Calculated properties

At the r2SCAN level, Hf segregant at the Ta-terminated Mo(110)/WC-type TaN(0001) coincidence interface (energetically preferred site, 1.05 nm² of interface per solute atom, 15:14 surface cells matched at 0.4°, mismatch strain of 1.4% and -0.7% taken up by TaN) (remark: an idealized interface, with no sites tried inside the TaN) shows a shortest Hf-Mo distance from the solute of 2.72 Å, a Bader charge of the Hf solute of 1.19 e, a Hirshfeld magnetic moment of the Hf solute of 0.00 μB and a Voronoi volume of the Hf solute of 16.4 Å³.